Simulation summary

r²SCAN predicts that the (10-11) surface of LuScO2 (R-3m) has an E_surf of 1.3 J/m2.